Computed values

| compound | space group | system | method | remark | electron band mass [m_e] |
|---|---|---|---|---|---|
| WMo2S4Se2 | P3m1 | +2.25% uniaxial strain along [1-100] | DFT-PBE | - | 0.61 |
| Zr7Ba2O16 | No. 148 | - | DFT-PBEsol | doubtful | 1.82 |